Simulation summary

formula & symmetry & functional & result \\
\hline
C$_{15}$H$_{17}$F$_2$NO$_2$ & #4 & r2SCAN+rVV10 & occupation n_2p per C atom 2.7; C 2p-band center vs. VBM (occupied states) -5.62 eV; occupation n_1s per H atom 0.7; H 1s-band center vs. VBM (occupied states) -5.86 eV; occupation n_2p per O atom 4.6; O 2p-band center vs. VBM (occupied states) -4.22 eV \\
Bi$_2$NiPdO$_6$ & #14 & r2SCAN+U & bismuth electric field gradient (V$_{zz}$) 9.87 ×10²¹ V/m²; asymmetry parameter of the electric field gradient at Bi 0.55; magnitude of e²qQ/h at the Bi site 101 MHz; Bi NQR frequency ν$_{NQR}$ (highest line) 16.4 MHz; nickel electric field gradient (V$_{zz}$) -1.31 ×10²¹ V/m²; asymmetry parameter of the electric field gradient at Ni 0.81 \\
LaYMgZn & #216 & r2SCAN meta-GGA & calculated E$_{gap}$ 0.00 eV \\
Ag$_5$Au$_{12}$Al$_2$ & #71 & r2SCAN meta-GGA & Ag 4d PDOS at E$_F$ (states/eV/Ag atom) 0.048; Au 5d PDOS at E$_F$ (states/eV/Au atom) 0.078; Al 3p PDOS at E$_F$ (states/eV/Al atom) 0.37 \\
ordered Fe$_3$Ge$_{0.5}$Si$_{0.5}$ & #123 & r2SCAN meta-GGA & plasma energy ħω_p 5.90 eV; root-mean-square Fermi velocity 4.62 ×10⁵ m/s; product of electrical resistivity ρ and carrier mean free path λ 8.25 ×10⁻¹⁶ Ω m²; ħω_p,min 5.81 eV; maximum plasma frequency 5.94 eV; ρλ along the most favorable axis 7.27 ×10⁻¹⁶ Ω m² \\
alpha'-Sr2SiO4 & Pnma & GW (G0W0 from r2SCAN) & calculated E$_{gap}$ 7.41 eV \\
Ca$_2$CrN$_3$ & #2 & GW (G0W0 from r2SCAN) & calculated E$_{gap}$ 1.79 eV \\
C$_6$H$_{15}$BrN$_2$O$_4$ & #4 & r2SCAN+rVV10 & hydrostatic pressure coefficient of the energy gap 48.1 meV/GPa; calculated band gap volume deformation potential -0.65 eV; calculated volume deformation potential of the minimum direct band gap -0.73 eV; bulk modulus −V(∂P/∂V) 13.5 GPa \\
CsCu3MnSe4 & P21/m & r2SCAN meta-GGA & magnitude of e²qQ/h at the Mn site 17.5 MHz; Mn NQR frequency ν$_{NQR}$ (highest line) 5.23 MHz \\
InNbS$_2$ & #194 & r2SCAN meta-GGA & heat of formation -1.04 eV/atom \\
AgAu$_6$In & #38 & r2SCAN meta-GGA & bulk modulus B 134 GPa \\
La$_2$Rh$_2$Sn & #15 & r2SCAN meta-GGA & nearest-neighbour Rh–Rh distance 2.70 angstrom; minimum Rh–Sn interatomic distance 2.74 angstrom; minimum La–Rh interatomic distance 2.94 angstrom \\
LaMg2Pd & Cmcm & r2SCAN meta-GGA & plasma energy ħω_p 3.15 eV; root-mean-square Fermi velocity 4.06 ×10⁵ m/s; product of electrical resistivity ρ and carrier mean free path λ 22.1 ×10⁻¹⁶ Ω m²; ħω_p,min 2.00 eV; maximum plasma frequency 4.05 eV; ρλ along the most favorable axis 14.5 ×10⁻¹⁶ Ω m² \\
Ga2S3 & Cmc21 & r2SCAN+rVV10 shifted to the HSE06 gap & refractive index n along [100] at λ = 589 nm 2.73; index of refraction along b at a wavelength of 589 nm 2.64; index of refraction for c-polarized light (589 nm) 2.81 \\
K$_2$LiGdCl$_6$ & #225 & r2SCAN+rVV10 & heat of formation -2.41 eV/atom \\
TiNiZn$_2$ & #216 & r2SCAN meta-GGA & elastic constant C$_{11}$ 177 GPa; elastic constant C$_{12}$ 133 GPa; elastic constant C$_{44}$ 97.8 GPa \\